Simulation summary

1. Sc3SiN, (100) surface slab, about 9 Å thick (on the ordered crystal's own axes): r2SCAN electronic DOS in a window of about ±0.2 eV centered on the Fermi energy 0.843 states/eV per atom
2. HfMgAs2 [No. 166], (11-20) surface, 7.6 Å film: HISS+SOC (remark: doubtful: this k-mesh is coarse for a metal) IP 4.96 eV
3. rhombohedral perovskite CuLaO3, Cl_Cu, 1 in 8: r²SCAN-L (remark: doubtful: it includes the strain energy of another functional's geometry) ΔE_sub 5.00 eV
4. β′-Mg9Si5: LDA formation energy from the elements -0.14 eV per atom